Task: estimate the rev-vdW-DF2 result for the reaction SiHCl3* → SiHCl2* + Cl* on Si-terminated tetragonal WSi2(112) precovered with 14.5 Si per nm² (1.24 nm² cell) (remark: the search may have missed a lower arrangement of the layer; the saddle is mainly another motion than the bond's breaking).
Answer: breaking Cl-Si bond distance at the TS 2.11 Å, magnitude of the TS imaginary frequency with the slab atoms held fixed 88 1/cm, net Bader charge of the adsorbate at the transition state -0.26 e and ZPE(TS) − ZPE(reactant state) -0.01 eV